Computed values

NiSi2 [Fm-3m], (100) surface, fluorite-type structure, 16.2 Å slab, relaxed in the 1×1 cell, cut between atomic planes 1.35 Å apart, with Si outermost on one side and Ni on the other, on the side cut with Si outermost, for the Ni atom 1.51 Å below the outermost atom by r2SCAN meta-GGA -> outward displacement from the bulk site -0.13 Å, lateral displacement from the bulk site 0.00 Å, Bader charge -0.97 e, shortest Ni-Si distance 2.271 Å
indium phosphide [#186], (10-10) facet, wurtzite-type, 18.0 Å slab model cut between layers spaced 2.41 Å apart, indium and phosphorus in both surface layers, geometry optimized in the (1×1) cell, indium atom lying 0.76 Å deeper than the outermost atom by r2SCAN meta-GGA -> outward displacement from the bulk site -0.52 Å, lateral displacement from the bulk site 0.39 Å, Bader charge 0.86 e, shortest In-P distance 2.446 Å
magnesium aluminate [#227], (311) facet, spinel structure, slab 14.6 Å thick, 1×1 periodicity, relaxed, cleaved so that one atomic layer is split between both sides, O termination on each side, for the O at a depth of 0.47 Å below the outermost atom of one face by r2SCAN meta-GGA (remark: may depend on the slab's thickness) -> outward displacement from the bulk site -0.03 Å, lateral displacement from the bulk site 0.05 Å, Bader charge -1.66 e, shortest O-Al distance 1.866 Å
silicon carbide [#216], (100) facet, C atom 1.14 Å below the top atom on the C termination, 19.6 Å thick (1×1) slab with opposite Si and C terminations, cut between layers 1.09 Å apart and relaxed by r2SCAN meta-GGA (remark: may depend on the slab's thickness) -> outward displacement from the bulk site -0.83 Å, lateral displacement from the bulk site 2.18 Å, Bader charge -1.24 e, shortest C-C distance 1.343 Å
strontium fluoride [#225], (211) facet, fluorite structure, 15.4 Å thick slab, relaxed (1×1) surface cell, cleaved between atomic planes 1.18 Å apart, Sr/F-terminated on both sides, Sr atom 0.94 Å below the topmost atom by r2SCAN meta-GGA (remark: the clean faces are a reconstruction, which may need heat to form) -> outward displacement from the bulk site 0.09 Å, lateral displacement from the bulk site 0.23 Å, Bader charge 1.72 e, shortest Sr-F distance 2.361 Å